Calculated properties

crystal & case & theory & ¹⁴N A-tensor eigenvalue of smallest magnitude [MHz] & principal component of A(¹⁴N) with the second-largest magnitude [MHz] & A(¹⁴N) principal value (largest in magnitude) [MHz] & core-polarization contribution to the ¹⁴N isotropic hyperfine coupling constant [MHz] \\
\hline
AlN & scandium on the aluminum site adjacent to lithium on the aluminum site, charge +1, spin 3/2, about Cs symmetry, nucleus: N with 3 Al at 1.91 to 1.94 Å and 1 Li at 2.11 Å, with the most spin & HSE06 hybrid DFT & -4.72 & -4.77 & 28.9 & -11.3 \\